Computed values

## orthorhombic Sb2Se3 (space group Pnma), As on Se's site, on the 4c site with 5 Sb neighbours at a mean 3.00 Å
r²SCAN+rVV10 results
shortest As–Se separation, defect charge +5: 2.40 Å
As displacement from the ideal lattice site, charge state +5: 2.12 Å